According to GGA-PBEsol, the neutral boron interstitial (Bᵢ) in Au₃Cu₁₃ [Amm2] (32-site supercell) has a density of states within about 0.4 eV of the Fermi level of 0.297 states/eV per atom.